Calculated properties

compound & space group & case & theory & result \\
\hline
Sr2P2TeO9 & P-1 & at 600 K & DFT-r2SCAN & frequency below which heat is carried (50%) 45 cm-1; frequency below which heat is carried (90%) 291 cm-1 \\
AgAlSSe & I2$_1$2$_1$2$_1$ & - & DFT-r2SCAN & strongest Raman line 266 cm-1; strongest Raman line percent of area 33; strongest Raman line efficiency 480 ×10⁻⁹ per cm per sr; total Raman efficiency 1500 ×10⁻⁹ per cm per sr; mean electronic permittivity 5.69 \\